Computed values

We ran HSE03 on a (110) film of Pd2AuZn (about 9 Å thick, with Ag for the outermost Au) and found that its calculated E$_g$ is 0.00 eV.
We ran HSE on the (110) tetragonal As1 La2 Te1 surface (P4/mmm) (6.3 Å film) and found that its calculated E$_g$ is 0.00 eV.
We ran HSE06+D3 on an isolated sheet of monoclinic S1 Sb6 Se3 Te5 (Cm) (2 layers) and found that its calculated E$_g$ is 0.74 eV.
When rhombohedral O12 Re1 Sc6 (R$\bar{3}$) is calculated with vdW-DF-cx, the calculated E$_g$ is 0.00 eV.
We ran HISS on the (11$\bar{2}$0) hexagonal C2 In1 S1 Zr4 surface (P$\bar{6}$m2) (6.7 Å film) and found that its calculated E$_g$ is 0.00 eV.
We ran r²SCAN on the (311) surface of CrIr3 (Pm-3m) (3.4 Å film) (remark: doubtful) and found that its calculated E$_g$ is 0.00 eV.
We ran HSEsol on the (110) monoclinic Mg2 N3 Ta1 surface (C2/c) (9.9 Å film) and found that its calculated E$_g$ is 2.97 eV.
We ran r²SCAN on a film with its surfaces parallel to the (100) planes of Cu1 Sb2 Yb1 (about 13 Å thick, with Y for the outermost Yb) and found that its calculated E$_g$ is 0.00 eV.
We ran HISS on the (010) surface of SrZn2F6 (C2/m) (8.0 Å film) and found that its calculated E$_g$ is 7.80 eV.
When the (10$\bar{1}$0) rhombohedral Au4 La1 Mg2 Zn1 surface (R$\bar{3}$m) (3.9 Å film) is calculated with HSE, the calculated E$_g$ is 0.00 eV.
When the (001) monoclinic C3 Hf2 Nb2 surface (C2/m) (16.0 Å film) is calculated with GGA-PBEsol, the calculated E$_g$ is 0.00 eV.
We ran r²SCAN on the (10$\bar{1}$0) hexagonal La3 Ni2 Rh1 Sn3 surface (P$\bar{6}$2m) (19.2 Å film) and found that its calculated E$_g$ is 0.00 eV.